Simulation summary

According to DFT (PBEsol), Ca12Si3O20H4 (space group P-4) has a net magnetic moment of 0.00 μB per atom.

At the r2SCAN+rVV10 level, BaNa2GeTe4 (space group I-42m) shows a net magnetic moment of 0.00 μB per atom.

At the r2SCAN meta-GGA level, ZrPtCe3O9 (space group Fmmm) shows a net magnetic moment of 0.00 μB per atom.

According to r2SCAN+rVV10, ZrSeS (space group P-31m) has a net magnetic moment of 0.00 μB per atom.

At the r2SCAN meta-GGA level, InMn2N (space group R-3m) shows a net magnetic moment of 0.00 μB per atom.

According to r2SCAN meta-GGA, Ti11Si6Te2 (space group Cmce) (remark: the magnetic order is undecided) has a net magnetic moment of 0.00 μB per atom.

According to r2SCAN meta-GGA, VTiP4 (space group Cm) has a net magnetic moment of 0.00 μB per atom.

At the r2SCAN meta-GGA level, Pt2IrW (space group I-4m2) shows a net magnetic moment of 0.00 μB per atom.

At the r2SCAN+U level, Zn3V2O8 (space group Cmce) shows a net magnetic moment of 0.00 μB per atom.

According to r2SCAN meta-GGA, GaBe2PN4 (space group Pnma) has a net magnetic moment of 0.00 μB per atom.

At the r2SCAN meta-GGA level, SnAlTaTi5O (space group Pmn2_1) (remark: the magnetic order is undecided) shows a net magnetic moment of 0.07 μB per atom.

According to HSE06+D3, Mo2KO4F5 (space group Pnma) has a net magnetic moment of 0.00 μB per atom.

At the r2SCAN meta-GGA level, Ti5Ge4 (space group P4_12_12) shows a net magnetic moment of 0.00 μB per atom.

According to r2SCAN+rVV10, Al4NiCs2Si2 (space group P-3m1) has a net magnetic moment of 0.00 μB per atom.

According to r2SCAN meta-GGA, GdTiNbO6 (space group Pnc2) has a net magnetic moment of 0.00 μB per atom.

At the vdW-DF-cx level, Pt8Cu7In3 (space group Cmmm) shows a net magnetic moment of 0.00 μB per atom.